Computed values

Crystal  Space group  Theory  Remark  ΔE_mix vs. Im-3m W and Im-3m Ag [meV/atom]
AgW3  No. 225  r2SCAN  doubtful: it includes the strain energy of another functional's geometry  722.9